DFT results

(101) surface of α-cristobalite SiO$_{2}$ with a single-silanol density of 4.9 nm⁻², C atom (in C10H16, which has no bond to the surface; bonded to H and 3 C) of reacted Sr(C5Me5)2 (split into C10H15Sr (on O) and C10H16 (with H from the slab, with no bond to the surface)), at a coverage of 0.61/nm² | r²SCAN+rVV10 (remark: other products may be lower) | d_C-H 1.10 Å | length of the shortest carbon–carbon bond 1.51 Å | longest C–C bond 1.53 Å | height z (z = 0 at the top heavy atom of the adsorbate-free surface) 2.8 Å